Calculated properties

Task: estimate the GGA-PBEsol result for TiIr (#63) (on the lattice of VIr).
Answer: electron-phonon coupling constant λ 0.483 and electrons' mean free path at 300 K 5.509 nm